Calculated properties

| compound | symmetry | system | theory | remark | computed minimum vertical band gap [eV] |
|---|---|---|---|---|---|
| tetragonal BaGe2As2 | P42mc | +4.5% shear strain between [001] and [100] | DFT (LDA) | doubtful: the gap is so narrow that the bands may be crossed or inverted | 0.228 |